Computed values

At the SCAN level, NbSiC2 (R3m, #160) shows a density of states within about 0.4 eV of the Fermi level of 0.378 states/eV per atom.
At the PBEsol level, MoAs (I41md) shows a density of states within about 0.2 eV of the Fermi level of 0.711 states/eV per atom and a mean Fermi velocity of 3.435 10⁵ m/s.
According to LDA, AlBN2 (P-6m2, #187) (at 1 GPa) has a mean electronic relative permittivity of 4.743.
According to PBEsol, Ni6SbS2 (I4mm, #107) has a density of 7.703 g/cm³, a mean distance to the nearest neighbour of 2.267 Å, a lattice constant a of 3.608 Å, a lattice constant c of 17.82 Å and a mean distance from the S site to its first shell of neighbours of 2.321 Å.
At the r2SCAN level, CuHfTiSb3 (Pmm2) (remark: doubtful: it includes the strain energy of another functional's geometry) shows an energy of formation of -0.35 eV/atom.
At the PBEsol level, ordered SnGe0.5Si1.5N4 (Pm, #6) shows a volume of 12.5 Å³/atom.
At the r2SCAN level, ZnGeAs2 (R3m, #160) shows a density of states within about 0.2 eV of the Fermi level of 0.138 states/eV per atom.
According to BLYP, VCuCl2F (C2/m) has a calculated band gap of 0.46 eV.
At the PBE level, Ni7Au (P4/mmm) (-3% biaxial strain in the (001) plane) shows a density of states within about 0.2 eV of the Fermi level of 1.751 states/eV per atom, a spin polarisation near the Fermi level of -78.72 %, a largest spin moment on one atom of 0.652 μB, an energy relative to the unstrained cell of 13.95 meV/atom and a mean in-plane stress, positive in tension of -6.848 GPa.
At the GFN1-xTB (tight binding) level, ordered InP0.4As0.4Sb0.2 (I-4m2, #119) (remark: without LO-TO splitting) shows a top optical phonon of 334 cm-1.
At the PBEsol level, ordered Sc0.25Al0.25Ga0.5N (Pm, #6) (+3.6% shear strain between [001] and [100]) (remark: doubtful) shows a hole mass (harmonic mean over directions) of 1.401 m_e.
At the MACE-MPA-0 (machine-learned potential) level, Fe3GeS4O (P-6m2) (+1.2% biaxial strain in the (0001) plane) shows an energy relative to the unstrained cell of 2.098 meV/atom and a mean in-plane stress, positive in tension of 1.564 GPa.
At the HSE06@PBE level, a nanosheet of SnSb2S2Te2 (+1% biaxial strain in its plane) shows a calculated smallest direct gap of 0.603 eV.
According to MACE-MPA-0 (machine-learned potential), ZnNiBi2 (P-3m1, #164) has a bulk modulus of 62 GPa.
At the GFN1-xTB (tight binding) level, B4N3P (Cm, #8) (+0.75% biaxial strain in the (001) plane) shows a volume of 7.5 Å³/atom.
At the PBE level, a nanosheet of PTeAsSe2 (+1.5% uniaxial strain in its plane, at right angles to a shortest lattice vector) (remark: doubtful: the gap is so narrow that the bands may be crossed or inverted) shows a calculated smallest direct gap of 0.209 eV.